Simulation summary

* (100) Co1 Ni2 Pt3 surface [C2/m], 19.4 Å film: HSE average DOS within approximately ±0.2 eV of the Fermi level 0.240 states/eV per atom, electron spin polarization in an energy window around E_F 5.54 %, largest local magnetic moment (spin contribution) 2.445 μB
* Ba2Au [I4/mcm], (100) surface, 3.9 Å film: GGA-PBEsol average DOS within approximately ±0.2 eV of the Fermi level 0.842 states/eV per atom
* (110) Pd1 Pt3 W2 surface [Pmm2], 4.5 Å film: HSE average DOS within approximately ±0.2 eV of the Fermi level 0.593 states/eV per atom
* AuSn2Sb [R-3m], (10-10) surface, 7.3 Å film: HSEsol (remark: doubtful) average DOS within approximately ±0.2 eV of the Fermi level 0.262 states/eV per atom
* Al2 Rh3 W1 [P4/mmm]: r2SCAN+SOC average DOS within approximately ±0.2 eV of the Fermi level 0.289 states/eV per atom
* BaCaSb [P4/nmm], (101) surface, 12.9 Å film: HSE average DOS within approximately ±0.2 eV of the Fermi level 0.721 states/eV per atom
* Ag2 Br6 Rh1 [P-31m]: mBEEF average DOS within approximately ±0.2 eV of the Fermi level 0.995 states/eV per atom
* (11-20) Ba1 Rh2 Sb1 surface [R-3m], 6.7 Å film: r²SCAN average DOS within approximately ±0.2 eV of the Fermi level 0.487 states/eV per atom